DFT results

With r2SCAN on HSE06 geometries, we obtain for N_{O}-C_{O} in alpha-Al2O3 (charge +2, spin 1/2, about C1 symmetry, nucleus: Al with 4 O at 1.78 to 2.06 Å, 1 N at 1.97 Å and 1 C at 2.14 Å, 2.14 Å from the atom with the most spin) a ²⁷Al quadrupolar coupling constant of -7.27 MHz and a net spin within the atom's Voronoi cell of 0.036 electrons.
With r2SCAN on HSE06 geometries, we obtain for C_{N} in w-AlN (charge 0, spin 1/2, about Cs symmetry, nucleus: Al with 4 N at 1.89 to 1.91 Å, 2.98 Å from the atom with the most spin) a ²⁷Al quadrupolar coupling constant of 2.75 MHz and a net spin within the atom's Voronoi cell of -0.001 electrons.